Computed values

amorphous indium gallium zinc oxide with an atomic ratio of In:Ga:Zn = 2:2:1, O atom (neighbours Ga at 1.87 Å (which has 5 O), Zn at 1.94 Å (4 O), In at 2.19 Å (6 O)), quenched sample no. 4, free of defects, convolved with a 1 eV broadening function, energies calibrated on the observed peak of ZnO by LAK with a full core hole on r2SCAN geometries (remark: such values missed their lab check; a learned potential made the glass) => O K-edge XANES onset energy at σ = 0.25 Mb 531.49 eV, O K-edge XAS centroid (528–548 eV) 538.29 eV, oxygen K-edge absorption peak energy (1st of 2 peaks) 534.3 eV, O K-edge absorption peak energy (2nd of 2 peaks) 538.9 eV
amorphous indium gallium zinc oxide with an atomic ratio of In:Ga:Zn = 2:1:2, O atom (of a hydroxyl; neighbours Ga at 1.91 Å (which has 4 O), Zn at 2.08 Å (5 O), In at 2.57 Å (6 O); H at 0.997 Å; 1.0 Å from the defect) at interstitial H (charge +1; as a hydroxyl; nearest metals Ga at 2.3 Å, Ga at 2.5 Å, Zn at 2.7 Å, Ga at 3.3 Å and In at 3.3 Å), 1 eV broadening applied, energy calibrant: measured ZnO peak by LAK with a full core hole on r2SCAN geometries (remark: such values missed their lab check; a learned potential made the glass; includes a lasting rearrangement of the glass) => O K-edge XANES onset energy at σ = 0.25 Mb 533.92 eV, O K-edge XAS centroid (528–548 eV) 539.65 eV, oxygen K-edge absorption peak energy (1st of 2 peaks) 538.7 eV, O K-edge absorption peak energy (2nd of 2 peaks) 544.0 eV
amorphous InGaZnO4, O atom (neighbours Zn at 1.89 Å (which has 4 O), Zn at 1.91 Å (3 O), In at 2.07 Å (5 O); 2.46 Å from the defect) at an O vacancy (charge 0; the missing O was bonded to 1 In, 1 Ga and 1 Zn; nearest metals In at 1.4 Å, Ga at 1.6 Å, Zn at 2.3 Å, Zn at 2.8 Å and Zn at 3.0 Å), 1 eV broadening, energy scale calibrated to ZnO's measured peak by LAK with a full core hole on r2SCAN geometries (remark: such values missed their lab check; a learned potential made the glass) => O K-edge XANES onset energy at σ = 0.25 Mb 531.67 eV, O K-edge XAS centroid (528–548 eV) 538.40 eV, oxygen K-edge absorption peak energy (1st of 3 peaks) 533.2 eV, O K-edge absorption peak energy (2nd of 3 peaks) 535.5 eV, O K-edge absorption peak energy (3rd of 3 peaks) 539.6 eV
amorphous In-Ga-Zn oxide (In:Ga:Zn = 1:3:2), O atom (neighbours Ga at 1.86 Å (which has 4 O), Ga at 1.94 Å (4 O), Zn at 2.17 Å (5 O), In at 2.20 Å (5 O)), defect-free, quenched sample 2, 1 eV broadening, energy scale calibrated to ZnO's measured peak by r2SCAN with half a core hole (remark: such values missed their lab check; a learned potential made the glass) => O K-edge XANES onset energy at σ = 0.25 Mb 532.86 eV, O K-edge XAS centroid (528–548 eV) 539.16 eV, oxygen K-edge absorption peak energy (1st of 2 peaks) 535.7 eV, O K-edge absorption peak energy (2nd of 2 peaks) 538.0 eV
amorphous In-Zn-O with In:Zn = 1:3, O atom (neighbours Zn at 1.88 Å (which has 4 O), Zn at 2.07 Å (5 O), Zn at 2.14 Å (4 O), In at 2.22 Å (5 O)), quenched sample no. 1, free of defects, convolved with a 1 eV broadening function, energies calibrated on the observed peak of ZnO by r2SCAN with half a core hole (remark: such values missed their lab check; a learned potential made the glass) => O K-edge XANES onset energy at σ = 0.25 Mb 531.01 eV, O K-edge XAS centroid (528–548 eV) 538.54 eV, oxygen K-edge absorption peak energy (1st of 4 peaks) 533.3 eV, O K-edge absorption peak energy (2nd of 4 peaks) 538.1 eV, O K-edge absorption peak energy (3rd of 4 peaks) 540.6 eV, location of the 4th of 4 maxima in the O K-edge absorption cross-section 542.1 eV
amorphous indium gallium zinc oxide with an atomic ratio of In:Ga:Zn = 5:1:3, O atom (neighbours Ga at 1.87 Å (which has 4 O), Zn at 1.88 Å (3 O), Zn at 1.91 Å (4 O); 2.86 Å from the defect) at an O vacancy (charge +2; the missing O was bonded to 2 In and 2 Zn; nearest metals In at 2.4 Å, Zn at 2.5 Å, Zn at 2.5 Å, In at 2.7 Å and Zn at 3.0 Å), 1 eV broadening applied, energy calibrant: measured ZnO peak by r2SCAN with a full core hole (remark: such values missed their lab check; a learned potential made the glass) => O K-edge XANES onset energy at σ = 0.25 Mb 531.87 eV, O K-edge XAS centroid (528–548 eV) 538.64 eV, oxygen K-edge absorption peak energy (1st of 4 peaks) 535.1 eV, O K-edge absorption peak energy (2nd of 4 peaks) 538.1 eV, O K-edge absorption peak energy (3rd of 4 peaks) 540.5 eV, location of the 4th of 4 maxima in the O K-edge absorption cross-section 545.1 eV
amorphous indium gallium zinc oxide with an atomic ratio of In:Ga:Zn = 5:1:6, O atom (neighbours Zn at 1.96 Å (which has 4 O), Zn at 2.02 Å (4 O), In at 2.09 Å (4 O), Zn at 2.10 Å (4 O); 2.3 Å from the defect) at an O vacancy (charge 0; the missing O was bonded to 2 In and 2 Zn; nearest metals Zn at 2.1 Å, In at 2.3 Å, Zn at 2.3 Å, In at 2.5 Å and Zn at 2.9 Å), 1 eV broadening applied, energy calibrant: measured ZnO peak by LAK with a full core hole on r2SCAN geometries (remark: such values missed their lab check; a learned potential made the glass; it may ionize in a larger cell) => O K-edge XANES onset energy at σ = 0.25 Mb 531.17 eV, O K-edge XAS centroid (528–548 eV) 538.44 eV, oxygen K-edge absorption peak energy (1st of 3 peaks) 534.2 eV, O K-edge absorption peak energy (2nd of 3 peaks) 538.0 eV, O K-edge absorption peak energy (3rd of 3 peaks) 541.1 eV
amorphous indium gallium zinc oxide with an atomic ratio of In:Ga:Zn = 4:2:3, O atom (of a hydroxyl; neighbours Zn at 2.03 Å (which has 4 O), Zn at 2.05 Å (5 O), In at 2.26 Å (5 O); H at 0.979 Å; 0.98 Å from the defect) at interstitial H (charge +1; as a hydroxyl; nearest metals Zn at 2.3 Å, Zn at 2.4 Å, Zn at 2.4 Å, In at 2.5 Å and Ga at 3.0 Å), 1 eV broadening applied, energy calibrant: measured ZnO peak by r2SCAN with half a core hole (remark: such values missed their lab check; a learned potential made the glass) => O K-edge XANES onset energy at σ = 0.25 Mb 533.77 eV, O K-edge XAS centroid (528–548 eV) 539.87 eV, O K-edge XAS peak position (only peak) 538.2 eV
amorphous indium gallium zinc oxide with an atomic ratio of In:Ga:Zn = 10:1:1, O atom (of a hydroxyl; neighbours In at 2.12 Å (which has 6 O), In at 2.27 Å (5 O), In at 2.31 Å (6 O); H at 1.002 Å; 1.0 Å from the defect) at interstitial H (charge +1; as a hydroxyl; nearest metals In at 2.7 Å, In at 2.7 Å, In at 2.8 Å, In at 2.8 Å and In at 2.9 Å), 1 eV broadening applied, energy calibrant: measured ZnO peak by LAK with a full core hole on r2SCAN geometries (remark: such values missed their lab check; a learned potential made the glass) => O K-edge XANES onset energy at σ = 0.25 Mb 533.06 eV, O K-edge XAS centroid (528–548 eV) 539.63 eV, oxygen K-edge absorption peak energy (1st of 2 peaks) 534.3 eV, O K-edge absorption peak energy (2nd of 2 peaks) 539.0 eV
amorphous indium gallium zinc oxide with an atomic ratio of In:Ga:Zn = 4:1:1, O atom (neighbours Ga at 1.96 Å (which has 4 O), In at 2.11 Å (5 O), In at 2.16 Å (5 O), In at 2.65 Å (6 O); 1.96 Å from the defect) at an O vacancy (charge +2; the missing O was bonded to 3 In and 1 Ga; nearest metals In at 2.2 Å, In at 2.3 Å, In at 2.4 Å, Ga at 2.4 Å and In at 3.1 Å), 1 eV broadening applied, energy calibrant: measured ZnO peak by LAK with a full core hole on r2SCAN geometries (remark: such values missed their lab check; a learned potential made the glass) => O K-edge XANES onset energy at σ = 0.25 Mb 531.67 eV, O K-edge XAS centroid (528–548 eV) 538.43 eV, oxygen K-edge absorption peak energy (1st of 3 peaks) 533.6 eV, O K-edge absorption peak energy (2nd of 3 peaks) 539.9 eV, O K-edge absorption peak energy (3rd of 3 peaks) 545.3 eV
amorphous indium gallium zinc oxide with an atomic ratio of In:Ga:Zn = 3:1:1, O atom (neighbours In at 2.09 Å (which has 5 O), In at 2.11 Å (6 O), In at 2.14 Å (6 O)), quenched sample no. 4, free of defects, convolved with a 1 eV broadening function, energies calibrated on the observed peak of ZnO by r2SCAN with half a core hole (remark: such values missed their lab check; a learned potential made the glass) => O K-edge XANES onset energy at σ = 0.25 Mb 531.15 eV, O K-edge XAS centroid (528–548 eV) 537.90 eV, oxygen K-edge absorption peak energy (1st of 2 peaks) 533.2 eV, O K-edge absorption peak energy (2nd of 2 peaks) 537.7 eV
amorphous indium gallium zinc oxide with an atomic ratio of In:Ga:Zn = 3:1:2, O atom (of a hydroxyl; neighbours Zn at 2.01 Å (which has 5 O), Zn at 2.04 Å (4 O), Zn at 2.08 Å (5 O); H at 1.007 Å; 1.01 Å from the defect) at interstitial H (charge +1; as a hydroxyl; nearest metals Zn at 2.3 Å, Zn at 2.3 Å, Zn at 2.5 Å, In at 2.6 Å and In at 2.7 Å), 1 eV broadening applied, energy calibrant: measured ZnO peak by r2SCAN with a full core hole (remark: such values missed their lab check; a learned potential made the glass) => O K-edge XANES onset energy at σ = 0.25 Mb 533.87 eV, O K-edge XAS centroid (528–548 eV) 539.70 eV, O K-edge XAS peak position (only peak) 539.5 eV
amorphous indium gallium zinc oxide with an atomic ratio of In:Ga:Zn = 2:1:1, O atom (of a hydroxyl; neighbours Ga at 1.89 Å (which has 4 O), Zn at 2.04 Å (5 O); H at 1.005 Å; 1.0 Å from the defect) at interstitial H (charge +1; as a hydroxyl; nearest metals Zn at 2.3 Å, Ga at 2.4 Å, Zn at 2.9 Å, Zn at 3.0 Å and In at 3.0 Å), 1 eV broadening applied, energy calibrant: measured ZnO peak by LAK with a full core hole on r2SCAN geometries (remark: such values missed their lab check; a learned potential made the glass; the structure isn't a minimum in HSE06) => O K-edge XANES onset energy at σ = 0.25 Mb 533.50 eV, O K-edge XAS centroid (528–548 eV) 539.65 eV, oxygen K-edge absorption peak energy (1st of 4 peaks) 535.5 eV, O K-edge absorption peak energy (2nd of 4 peaks) 538.4 eV, O K-edge absorption peak energy (3rd of 4 peaks) 539.9 eV, location of the 4th of 4 maxima in the O K-edge absorption cross-section 546.5 eV
amorphous In-Ga-O with In:Ga = 1:1, O atom (neighbours In at 2.08 Å (which has 5 O), In at 2.14 Å (6 O), In at 2.18 Å (6 O)), quenched sample no. 1, free of defects, convolved with a 1 eV broadening function, energies calibrated on the observed peak of ZnO by r2SCAN with half a core hole (remark: such values missed their lab check; a learned potential made the glass) => O K-edge XANES onset energy at σ = 0.25 Mb 530.78 eV, O K-edge XAS centroid (528–548 eV) 538.39 eV, oxygen K-edge absorption peak energy (1st of 4 peaks) 532.3 eV, O K-edge absorption peak energy (2nd of 4 peaks) 536.3 eV, O K-edge absorption peak energy (3rd of 4 peaks) 538.6 eV, location of the 4th of 4 maxima in the O K-edge absorption cross-section 543.5 eV
amorphous indium gallium zinc oxide with an atomic ratio of In:Ga:Zn = 1:3:6, O atom (neighbours Ga at 1.92 Å (which has 5 O), Zn at 1.96 Å (4 O), Zn at 1.97 Å (5 O), Zn at 2.09 Å (5 O)), quenched sample no. 2, free of defects, convolved with a 1 eV broadening function, energies calibrated on the observed peak of ZnO by LAK with a full core hole on r2SCAN geometries (remark: such values missed their lab check; a learned potential made the glass) => O K-edge XANES onset energy at σ = 0.25 Mb 531.89 eV, O K-edge XAS centroid (528–548 eV) 538.81 eV, oxygen K-edge absorption peak energy (1st of 3 peaks) 536.5 eV, O K-edge absorption peak energy (2nd of 3 peaks) 542.3 eV, O K-edge absorption peak energy (3rd of 3 peaks) 546.5 eV
amorphous Ga2O3, O atom (neighbours Ga at 1.80 Å (which has 4 O), Ga at 1.82 Å (4 O), Ga at 2.34 Å (4 O); 3.01 Å from the defect) at an O vacancy (charge 0; the missing O was bonded to 3 Ga; nearest metals Ga at 1.1 Å, Ga at 1.7 Å, Ga at 2.6 Å, Ga at 3.1 Å and Ga at 3.5 Å), 1 eV broadening applied, energy calibrant: measured ZnO peak by r2SCAN with half a core hole (remark: such values missed their lab check; a learned potential made the glass) => O K-edge XANES onset energy at σ = 0.25 Mb 532.01 eV, O K-edge XAS centroid (528–548 eV) 538.92 eV, oxygen K-edge absorption peak energy (1st of 3 peaks) 535.6 eV, O K-edge absorption peak energy (2nd of 3 peaks) 539.2 eV, O K-edge absorption peak energy (3rd of 3 peaks) 544.9 eV